GGA-PBEsol run on CoIrRuW (Pmmm, no. 47), -0.75% uniaxial strain along [100] finished: average DOS within approximately ±0.2 eV of the Fermi level = 0.526 states/eV per atom, average Fermi velocity = 4.684 10⁵ m/s, strain energy Es = 0.846 meV per atom, uniaxial stress σ (positive in tension) = -2.705 GPa
MS2 run on Al6Ni (R-3m, no. 166) finished: average DOS within approximately ±0.2 eV of the Fermi level = 0.388 states/eV per atom
GGA-PBE run on FeCo2NiB4 (Pm), at 8 GPa (remark: doubtful) finished: average DOS within approximately ±0.2 eV of the Fermi level = 0.278 states/eV per atom
r²SCAN run on Nb2HfN3 (P-3m1, no. 164), on the lattice of HfZr2N3 finished: average DOS within approximately ±0.2 eV of the Fermi level = 0.450 states/eV per atom
r²SCAN run on MoTiS3 (P21/m, no. 11), -0.75% biaxial strain in the (001) plane finished: average DOS within approximately ±0.2 eV of the Fermi level = 0.354 states/eV per atom, strain energy Es = 1.319 meV per atom, average in-plane stress (tensile positive) = -1.442 GPa
LDA run on PtCo6Mn (P4/mmm, no. 123), +1.5% biaxial strain in the (100) plane, other dimensions held (remark: doubtful: the average over energy may be far from the value at the Fermi level itself, and can even change the other way) finished: average DOS within approximately ±0.2 eV of the Fermi level = 1.744 states/eV per atom, spin polarisation in the vicinity of the Fermi level = -10.73 %
GGA-PBEsol run on alpha-molybdenum disilicide, +1.2% uniaxial strain along [001] finished: average DOS within approximately ±0.2 eV of the Fermi level = 0.096 states/eV per atom
SCAN run on Hg4SSeTe2 (Pmm2) (remark: doubtful) finished: average DOS within approximately ±0.2 eV of the Fermi level = 0.463 states/eV per atom
LDA run on Ir2ScY4Mg (R-3m, no. 166) finished: average DOS within approximately ±0.2 eV of the Fermi level = 0.890 states/eV per atom
GGA-PBEsol run on SnPdAg2 (Pm, no. 6), -1.5% biaxial strain in the (100) plane, other dimensions held finished: average DOS within approximately ±0.2 eV of the Fermi level = 0.347 states/eV per atom, strain energy Es = 6.902 meV per atom, average in-plane stress (tensile positive) = -4.544 GPa
revPBE run on Co3Pd2 (R-3m, no. 166), +1.6% biaxial strain in the (001) plane finished: average DOS within approximately ±0.2 eV of the Fermi level = 0.972 states/eV per atom, spin polarisation in the vicinity of the Fermi level = -70.48 %, largest atomic spin magnetic moment = 1.998 Bohr magnetons
WC run on Ni2Pt2GeSi3 (Pm, no. 6), +1.5% uniaxial strain along [100] finished: average DOS within approximately ±0.2 eV of the Fermi level = 0.261 states/eV per atom